Calculated properties

| Crystal | Space group | Case | Theory | Remark | Formation energy with the Fermi level at midgap [eV] |
|---|---|---|---|---|---|
| zinc-blende Ge0.5Si0.5 | - | Pt atom occupying a Ge lattice site (PtGe), growth conditions giving the lowest defect formation energy | r2SCAN with HSE06 band edges | - | 1.55 |
| L-Mg2NF | - | N antisite on the F site (NF), growth conditions giving the lowest defect formation energy | r2SCAN with HSE06 band edges | - | 2.70 |
| Nb2O5 | P1 | Mo atom occupying a Nb lattice site (MoNb), at (0.71, 0.47, 0.0) on Wyckoff site 1a, growth optimized to form this defect | r2SCAN with HSE06 band edges | further charges may be stable | -0.78 |
| scheelite-type MoBaO4 | I4_1/a | Ba self-interstitial (Ba_i), growth conditions giving the lowest defect formation energy | r2SCAN with HSE06 band edges | further charges may be stable | 1.66 |
| huanzalaite (WMgO4) | - | Mg antisite on the W site (MgW), growth conditions giving the lowest defect formation energy | r2SCAN with HSE06 band edges | - | 5.32 |
| ferroelectric orthorhombic ZrO2 | - | Ba atom occupying a Zr lattice site (BaZr), growth conditions giving the lowest defect formation energy | r2SCAN with HSE06 band edges | - | 2.53 |
| Sr4Ba3O7 | Immm | K atom occupying a Ba lattice site (KBa), 4i site, fractional coordinates 0, 0, 0.15, growth regime where this defect forms most readily | r2SCAN with HSE06 band edges | - | -0.72 |
| γ-Ta2Ba4O9 | P6_3/m | La atom occupying a Ba lattice site (LaBa), 2b position, fractional coordinates 0, 0, 0, optimal growth conditions for forming the defect | r2SCAN with HSE06 band edges | further charges may be stable | -0.77 |
| ordered Sr0.5Ca0.5F2 | R-3m | Sr self-interstitial (Sr_i), growth conditions giving the lowest defect formation energy | r2SCAN with HSE06 band edges | further charges may be stable | -2.21 |
| HfO2 | Pca21 | Ag on Hf's site, in the growth that favours it most | r2SCAN with HSE06 band edges | - | 1.18 |
| W2Li2O7 | P-1 | Nb atom occupying a W lattice site (NbW), 2i site, fractional coordinates 0.19, 0.95, 0.84, growth regime where this defect forms most readily | r2SCAN with HSE06 band edges | - | 0.93 |
| rocksaline MoMgN2 | - | Nb atom occupying a Mo lattice site (NbMo), growth conditions giving the lowest defect formation energy | r2SCAN with HSE06 band edges | - | -0.60 |
| ordered Hf0.875Zr0.125O2 | P-1 | Al atom occupying a Hf lattice site (AlHf), 2i site, fractional coordinates 0.33, 0.09, 0.97, growth regime where this defect forms most readily | r2SCAN with HSE06 band edges | - | 0.95 |
| BiKS2 | R-3m | Bi self-interstitial (Bi_i), growth conditions giving the lowest defect formation energy | r2SCAN+rVV10 with HSE06 band edges | further charges may be stable | 2.09 |
| Y2Se3 | Fddd | Mn on Y's site, site 16g at 0.12 0.12 0.04, in the growth that favours it most | r2SCAN+rVV10 with HSE06 band edges | - | 0.72 |
| GaBaF5 | P2_12_12_1 | O atom occupying a F lattice site (OF), at (0.02, 0.86, 0.0) on Wyckoff site 4a, growth optimized to form this defect | r2SCAN with HSE06 band edges | - | 1.20 |
| ZnCu2SiTe3S | Cm | Mn atom occupying a Zn lattice site (MnZn), growth conditions giving the lowest defect formation energy | r2SCAN with HSE06 band edges | - | 0.15 |
| AuSbO3 | C2/m | Fe on Sb's site, in equilibrium with the phases into which the crystal would decompose | r2SCAN with HSE06 band edges | The perfect crystal gains by a distortion that a defect or a carrier set off in another calculation, so it is probably unstable at 0 K, and these numbers are for the undistorted form | 0.82 |
| cristobalite-type BPO4 | - | Ge atom occupying a B lattice site (GeB), growth conditions giving the lowest defect formation energy | r2SCAN with HSE06 band edges | further charges may be stable | 1.68 |
| pyrochlore Sc2Si2O7 | Fd-3m | Zr atom occupying a Sc lattice site (ZrSc), growth conditions giving the lowest defect formation energy | r2SCAN with HSE06 band edges | - | -0.21 |
| MgNb2O6 | Pbcn | F on O's site, site 8d at 0.08 0.12 0.59, in the growth that favours it most | r2SCAN with HSE06 band edges | - | -0.76 |
| BaB2Se4 | Cccm | B self-interstitial (B_i), growth conditions giving the lowest defect formation energy | r2SCAN+rVV10 with HSE06 band edges | further charges may be stable | 2.29 |
| Mg2BO3F | Pnma | O antisite on the F site (OF), growth conditions giving the lowest defect formation energy | r2SCAN with HSE06 band edges | - | -0.29 |
| ordered Ba0.75Sr0.25O | Cmmm | interstitial H (H_i), growth conditions giving the lowest defect formation energy | r2SCAN with HSE06 band edges | - | 0.41 |
| AlN | F-43m | Ti atom occupying an Al lattice site (TiAl), growth conditions giving the lowest defect formation energy | r2SCAN with HSE06 band edges | further charges may be stable | 0.50 |
| alpha-germanium monotelluride | - | Gd replacing Ge, in the growth environment that most promotes this defect | r2SCAN+rVV10 with HSE06 band edges | - | 1.23 |
| ferroelectric NbLiO3 | - | Hf atom occupying a Li lattice site (HfLi), growth conditions giving the lowest defect formation energy | r2SCAN with HSE06 band edges | further charges may be stable | -3.46 |
| Zn3Ag2F8 | C2/m | Ag self-interstitial (Ag_i), growth conditions giving the lowest defect formation energy | r2SCAN with HSE06 band edges | - | 0.37 |
| ordered In0.25Al0.75N | Cm | Mg atom occupying an In lattice site (MgIn), chemical potential limit: equilibrium with host decomposition phases | r2SCAN with HSE06 band edges | - | 0.23 |
| Rh2ZnSe4 | Fd-3m | Mn atom occupying a Rh lattice site (MnRh), growth conditions giving the lowest defect formation energy | r2SCAN with HSE06 band edges | - | 0.53 |
| Ag2BaO2 | I4_1/amd | Ba self-interstitial (Ba_i), chemical potential limit: equilibrium with host decomposition phases | r2SCAN with HSE06 band edges | further charges may be stable | 2.36 |
| inverse spinel Ga2MgO4 | Imma | Fe atom occupying a Mg lattice site (FeMg), growth conditions giving the lowest defect formation energy | r2SCAN with HSE06 band edges | - | -0.86 |